Simulation summary

ZrVP (space group I4/mmm) was studied in r²SCAN+D3(BJ)-ATM, where its formation energy equals -1.25 eV atom⁻¹.